crystal & space group & system & method & volume [Å³ per atom] \\
\hline
Al₃PAsSb & P3m1 & (0001) in-plane biaxial strain of -3% & DFT (LDA) & 22.7 \\
PdNiSi2 & Pmc21 & - & DFT-PBE & 13.6 \\